BeAg₂SiS₄ (#82), Ge atom occupying a Si lattice site, 1 in 5 by HISS => calculated largest gap near E<sub>F</sub> 3.707 eV, calculated occupied-unoccupied gap 3.707 eV
Mg<sub>2</sub>PtGaO<sub>6</sub> (R3), substitutional germanium on the gallium site, 1 of 4 replaced by OFR2 => density of states within about 0.4 eV of the Fermi energy 0.396 states/eV per atom
K<sub>2</sub>RbTlCd<sub>2</sub>Si<sub>2</sub>S<sub>8</sub> (P222) by DFT (LDA) (remark: doubtful: it includes the strain energy of another functional's geometry) => mixing energy relative to KTlCdSiS<sub>4</sub> and KRbCdSiS<sub>4</sub> in the I222 structure 1.277 meV per atom
Fe<sub>4</sub>ZnGa (C2/m) by BEEF-vdW => magnetization M 1.50 Bohr magnetons per atom
K<sub>2</sub>PdF<sub>3</sub>Br(010) slab (Amm2), film thickness 9.9 Å by GAM (remark: doubtful: it includes the strain energy of another functional's geometry) => E<sub>surf</sub> 0.34 J/m^2
Zn<sub>3</sub>Se<sub>2</sub>Te (P3m1), substitutional bismuth on the selenium site (site 1 of 4), 1 of 16 replaced by hybrid DFT (HSE06) => calculated occupied-unoccupied gap 0.000 eV
SiSO (I2<sub>1</sub>2<sub>1</sub>2<sub>1</sub>) by DFT (r2SCAN) => volume 18.5 Å3/atom
TiCu<sub>2</sub>Al (P2/m), neutral aluminum-on-titanium antisite, calculated in a cell of 36 atoms by DFT (r2SCAN) => density of states within about 0.4 eV of the Fermi energy 0.696 states/eV per atom
Mo<sub>5</sub>Al<sub>3</sub> (I4/mcm) by vdW-DF3-opt2 (remark: doubtful: it includes the strain energy of another functional's geometry) => ΔE<sub>f</sub> -0.13 eV/atom
V9Ir (C2/m), (010) surface, 8.4 Å film by DFT (r2SCAN) => work function Φ 4.81 eV
MgRuNiAl(110) slab (F-43m), film thickness 12.6 Å by optB86b-vdW (remark: doubtful: it includes the strain energy of another functional's geometry) => E<sub>surf</sub> 2.07 J/m^2
D019 Ti3Sn (P63/mmc), Cu substituting for Sn, 1 in 6 by hybrid DFT (HSE06) => energy of substitution 1.56 eV
CaAgCu<sub>4</sub> (F-43m), neutral missing copper atom, 24-atom host supercell, chemical potentials taken from the elemental phases by DFT-PBEsol => defect formation enthalpy ΔH<sub>f</sub> 0.90 eV
ZrSc3N4 (Pm-3m), C substituting for N (next to 6 Sc), 1 in 16 by rVV10 (remark: doubtful) => density of states within about 0.4 eV of the Fermi energy 0.144 states/eV per atom
ordered GaP<sub>0.375</sub>As<sub>0.625</sub> (P2), neutral phosphorus-on-arsenic antisite (site 2 of 3), 32-atom host supercell, chemical potentials taken from the elemental phases by PET-OMat-S (machine-learned potential) => defect formation enthalpy ΔH<sub>f</sub> -0.16 eV
CsCl-type RuSi (Pm-3m), Pb substituting for Ru, 6.25% Pb by r2SCAN+SOC => density of states within about 0.4 eV of the Fermi energy 0.298 states/eV per atom
CdZn<sub>3</sub>Si<sub>2</sub>O<sub>8</sub> (Imm2), substitutional tin on the silicon site, 1 of 4 replaced by hybrid DFT (HSE06) (remark: doubtful: it includes the strain energy of another functional's geometry) => energy of substitution 3.21 eV
PdAl<sub>4</sub>Si(110) slab (I4<sub>1</sub>/amd), film thickness 8.4 Å by hybrid DFT (HSE06) => density of states within about 0.2 eV of the Fermi energy 0.291 states/eV per atom
Ta3TiC4 (I4/mmm), (100) surface, 4.4 Å film by DFT (r2SCAN) => density of states within about 0.2 eV of the Fermi energy 0.430 states/eV per atom
TaPtZn2 (P4mm) by DFT-PBEsol => density of states within about 0.4 eV of the Fermi energy 0.364 states/eV per atom
Ba4SSe3 (Pmmm), Cl substituting for S, 1 in 4 by r2SCAN+D3(BJ) => calculated largest gap near E<sub>F</sub> 2.360 eV, calculated occupied-unoccupied gap 0.000 eV
HfTaNb<sub>2</sub>Ni<sub>4</sub>Si<sub>8</sub> (I4mm) by DFT (LDA) (remark: doubtful: it includes the strain energy of another functional's geometry) => ΔE<sub>f</sub> -0.65 eV/atom
Ta<sub>2</sub>VFe(110) slab (P4/mmm), film thickness 6.5 Å by DFT-PBEsol => work function Φ 4.63 eV
FrK<sub>2</sub>CrO<sub>4</sub> (I-42m), neutral missing chromium atom, 32-atom host supercell, chemical potentials taken from the elemental phases by r2SCAN+rVV10 => defect formation enthalpy ΔH<sub>f</sub> 11.72 eV